Zn2Hg2STe3(010) slab in Cm, 4.3-Å-thick slab; HSE06 hybrid DFT; computed minimum direct energy gap: 2.859 eV
NiCoTaSi3 in R3m; r2SCAN meta-GGA (remark: doubtful: the average over energy may be far from the value at the Fermi level itself, and can even change the other way); density of states within about 0.4 eV of the Fermi energy: 0.211 states/eV per atom